1. ZnAlGaP2I2, sheet: HSEsol (remark: doubtful: it includes the strain energy of another functional's geometry) energy of mixing from ZnAl2P2I2 and ZnGa2P2I2 as such sheets -2.144 meV/atom